{"compound": "rocksalt ZrN", "space_group": "Fm-3m, cubic", "system": "(001) face, film 11.4 angstroms in thickness", "method": "PBE", "density of states N(E) averaged over approximately EF ± 0.2 eV [states/eV per atom]": 0.346}
{"compound": "monoclinic Ni1 P1 Zr2", "space_group": "P2_1/m, monoclinic", "system": "(010) face, film 7.3 angstroms in thickness", "method": "LDA", "workfunction [eV]": 3.87}
{"compound": "ordered GaTe0.5Se0.5", "system": "2D sheet", "method": "revPBE", "remark": "doubtful", "EA [eV]": 3.64}
{"compound": "MoAl2", "space_group": "Cmmm", "system": "(010) surface, 12.1 Å film", "method": "r²SCAN", "workfunction [eV]": 4.30}
{"compound": "monoclinic Al1 Ga3 N2 P2", "space_group": "Cm, monoclinic", "system": "(010) face, film 8.8 angstroms in thickness", "method": "r²SCAN", "surface energy σ [J/m2]": 0.89}
{"compound": "orthorhombic Mg3 N1 P1", "space_group": "Pnma, orthorhombic", "system": "(100) face, film 8.9 angstroms in thickness", "method": "PET-OMAD-S (machine-learned potential)", "surface energy σ [J/m2]": 1.12}
{"compound": "TaNbN", "space_group": "P31m", "system": "neutral N vacancy (site 1 of 2), 27-atom cell, from the pure elements", "method": "PBEsol", "formation enthalpy [eV]": 3.73}
{"compound": "orthorhombic Nb1 O4 Ti1", "space_group": "Imm2, orthorhombic", "system": "(100) face, film 7.8 angstroms in thickness", "method": "r²SCAN", "remark": "doubtful: it includes the strain energy of another functional's geometry", "surface energy σ [J/m2]": 0.61}
{"compound": "trigonal Te", "space_group": "P3_221, trigonal", "system": "substitutional iodine impurity, site fraction 1/27", "method": "PBE+D3(BJ)", "computed occupied-unoccupied gap [eV]": 0.000}
{"compound": "orthorhombic Ge1 Ni1", "space_group": "Pmmn, orthorhombic", "system": "(010) face, film 8.4 angstroms in thickness", "method": "PBEsol", "remark": "doubtful: it includes the strain energy of another functional's geometry", "surface energy σ [J/m2]": 1.45}
{"compound": "Ga5PAs4", "space_group": "R3m", "system": "(11-20) surface, 7.9 Å film", "method": "LDA", "EA [eV]": 4.13}
{"compound": "trigonal Mo1 S2 Se6 W3", "space_group": "P3m1, trigonal", "method": "PBE", "computed widest DOS gap near the Fermi level EF [eV]": 0.627, "computed occupied-unoccupied gap [eV]": 0.627}
{"compound": "rhombohedral Al1 Ga1 O3", "space_group": "R32, rhombohedral", "system": "cerium-on-aluminum substitution, site fraction 1/8", "method": "PBEsol", "length of lattice vector a [angstrom]": 4.990, "c [angstrom]": 13.28, "average distance from the impurity site to the 6 nearest atoms [angstrom]": 2.316, "relative change in mean atomic volume [%]": 4.512}
{"compound": "ScGaN2", "space_group": "P3m1", "system": "(11-20) surface, 5.1 Å film", "method": "HSE06", "EA [eV]": 2.52}
{"compound": "hexagonal B1 P1", "space_group": "P6_3/mmc, hexagonal", "system": "2D sheet, 2 layers thick", "method": "PBE", "electron effective mass m* [m0]": 0.09}
{"compound": "C14 HfAl2", "system": "(10-10) face, film 9.0 angstroms in thickness", "method": "LDA", "workfunction [eV]": 4.13}
{"compound": "orthorhombic B4 Cr3 Mo1", "space_group": "Amm2, orthorhombic", "method": "PBE", "remark": "doubtful: it includes the strain energy of another functional's geometry", "enthalpy of formation [eV atom⁻¹]": -0.48}
{"compound": "BaCa2F6", "space_group": "Immm", "method": "PBE", "length of lattice vector a [angstrom]": 4.106, "b [angstrom]": 5.827, "c [angstrom]": 12.09, "ρ [g/cm^3]": 3.805, "average distance from each atom to its closest neighbor [angstrom]": 2.430, "minimum interatomic distance [angstrom]": 2.398}
{"compound": "orthorhombic Al4 As2 In1 P3", "space_group": "Imm2, orthorhombic", "system": "(100) face, film 6.0 angstroms in thickness", "method": "LDA", "EA [eV]": 5.19}
{"compound": "rhombohedral Al4 As1 P2 Sb1", "space_group": "R3m, rhombohedral", "system": "(11-20) face, film 10.1 angstroms in thickness", "method": "r2SCAN+D3(BJ)", "valence band maximum below the vacuum level [eV]": 5.20}
{"compound": "triclinic Li1 Na2 Ni3 O6", "space_group": "P-1, triclinic", "system": "(001) face, film 12.4 angstroms in thickness", "method": "PBEsol", "workfunction [eV]": 3.49}
{"compound": "trigonal Cd12 S9 Se2 Te1", "space_group": "P31m, trigonal", "method": "LAK", "remark": "doubtful: it includes the strain energy of another functional's geometry", "enthalpy of formation [eV atom⁻¹]": -0.87}
{"compound": "corundum-type In2O3", "method": "optB88-vdW", "computed direct gap Eg,dir [eV]": 1.051, "measured": "In2O3 (Ia-3): band gap 2.6 eV"}
{"compound": "monoclinic Ge3 S2 Se2 Sn1", "space_group": "Pm, monoclinic", "system": "2D sheet, 1-layer-thick film", "method": "optB88-vdW", "remark": "doubtful: it includes the strain energy of another functional's geometry", "enthalpy of formation [eV atom⁻¹]": -0.27}